Simulation summary

Os1 Ta2 W1 (space group Fm-3m, no. 225); GGA-PBEsol; ρ(300 K) for 8 nm × 8 nm wire: 32.0 micro-ohm cm
Cu1 K1 P1 (space group P6_3/mmc, no. 194); r2SCAN+rVV10; V/N: 22 Å^3/atom
cinnabar HgTe (space group P3121), temperature: 300, carriers: electrons, doping: 19; derived from HSE06 and from r2SCAN's bands with HSE06's correction to the gap (with spin-orbit coupling); calculated energy gap including spin-orbit interaction: 0.91 eV [observed: HgTe (zincblende, F-43m): band gap 0.0 eV (298 K, zero-gap, direct)]
As1 Ca1 Ir1 (space group P2_13, no. 198); r2SCAN+rVV10; E_f: -0.8 eV/atom
Ge6 Pd7 Yb4 (space group Im-3m, no. 229); a learned potential, quasi-harmonic to first order, on a structure that the potential relaxed and DFT didn't; linear thermal expansion coefficient αc at 300 K calculated with a machine learning interatomic potential: 13.2 ×10⁻⁶ K⁻¹
Ca1 Li1 N1 (space group Pnma, no. 62); r2SCAN+rVV10; D_calc: 2.41 g/cm^3; formation energy with respect to competing phases: -41 meV atom⁻¹; cohesive energy per atom: 3.69 eV/atom
Ag3 Sn1 (space group Pm-3m, no. 221); anisotropic Eliashberg theory in PBEsol; superconducting transition temperature from anisotropic Eliashberg theory: 0.1 K [observed: Ag3 Sn1 (Pmmn): superconducting temperature 1.36 K]
InGa3Se6 (space group P31); r²SCAN; D_calc: 5.00 g/cm^3; formation energy with respect to competing phases: 12 meV atom⁻¹; cohesive energy per atom: 3.30 eV/atom
Cr1 Hf1 Si1 (space group Pnma, no. 62); r²SCAN; D_calc: 9.04 g/cm^3; formation energy with respect to competing phases: -27 meV atom⁻¹; cohesive energy per atom: 5.44 eV/atom; total density of states (TDOS) at EF: 0.53 per eV per atom
K1 Mg1 Na1 O4 Ti1 (space group I-4, no. 82); GGA-PBEsol; V/N: 15 Å^3/atom
I2 Si1 (space group P-3m1, no. 164); r2SCAN+rVV10; D_calc: 4.58 g/cm^3; formation energy with respect to competing phases: 310 meV atom⁻¹; cohesive energy per atom: 2.61 eV/atom
As2 Cs2 Ga1 Na1 (space group Ibam, no. 72); vdW-DF3-opt2; V/N: 31 Å^3/atom
Bi1 S2 Tl1 (space group P6_3/mmc, no. 194); HSE; calculated energy band gap: 0.9 eV [observed: Bi1 S2 Tl1 (R-3m): band gap 0.4 eV]
Be2 Br2 I4 Zn1 (space group P4_2/m, no. 84); r2SCAN+rVV10; total magnetic moment per atom: 0.0 μB per atom
BaSbF5 (space group Pbcm); r²SCAN; total magnetic moment per atom: 0.0 μB per atom
Ir1 K1 Sr1 (space group P-3m1, no. 164); r2SCAN+rVV10; D_calc: 4.03 g/cm^3; formation energy with respect to competing phases: 42 meV atom⁻¹; cohesive energy per atom: 3.64 eV/atom; total density of states (TDOS) at EF: 0.70 per eV per atom
TiP-type HfP (space group P6_3/mmc, no. 194); GGA-PBEsol; bulk resistivity at room temperature: 24 micro-ohm cm
Ta6PdAl (space group Pm-3); r2SCAN+rVV10; total magnetic moment per atom: 0.0 μB per atom
H6 Pd1 Sr2 (space group Fm-3m, no. 225); r²SCAN; E_f: -0.5 eV/atom
Al1 C2 Li1 N4 (space group Pbcn, no. 60); r2SCAN+D4; calculated smallest direct gap: 4.03 eV
F1 Li1 (space group Fm-3m, no. 225); CAM-B3LYP; calculated Eg (CAM-B3LYP): 15.08 eV [observed: band gap 14.2 eV (single crystal, direct)]
C1 Ge3 Hf5 (space group P6_3/mcm, no. 193); PBEsol, at 300 K with vibrations; mean atomic volume at T = 300 K from the PBEsol functional with lattice vibrations: 16.81 Å^3/atom
Ca1 Pd2 Ti1 (space group P4/mmm, no. 123); r²SCAN; D_calc: 6.70 g/cm^3; formation energy with respect to competing phases: 20 meV atom⁻¹; cohesive energy per atom: 4.33 eV/atom; total density of states (TDOS) at EF: 0.74 per eV per atom
Au3 Rb2 Te3 (space group P-62m, no. 189); isotropic Eliashberg theory in PBEsol; superconducting Tc within the isotropic approximation to Eliashberg theory: 0.0 K
Ba2 Ca1 Cu2 O7 Tl1 (space group P4/mmm, no. 123); r2SCAN+rVV10; E_f: -1.9 eV/atom
CrFeP4 (space group P2/m); r²SCAN; calculated energy band gap: 0.3 eV
C1 Cs1 K1 O3 (space group P6_3/mmc, no. 194); G0W0 with spin-orbit coupling; calculated energy band gap: 7.4 eV
Al2 Nb5 Ti1 Zr4 (space group Pm, no. 6); r²SCAN; V/N: 19 Å^3/atom
As2 Cd1 Te5 Tl2 (space group R3m, no. 160); HSE; calculated energy band gap: 0.5 eV
KBiS2 (space group R-3m); r²SCAN; E_f: -0.9 eV/atom
Ba1 Nb2 O5 (space group Pmma, no. 51); r²SCAN; D_calc: 6.50 g/cm^3; formation energy with respect to competing phases: 35 meV atom⁻¹; cohesive energy per atom: 6.63 eV/atom; total density of states (TDOS) at EF: 0.22 per eV per atom
LiNiRhGe (space group F-43m); phonons alone in r2SCAN, at 300 K; mean free path of conduction electrons at 300 K with the r2SCAN meta-GGA: 18.6 nm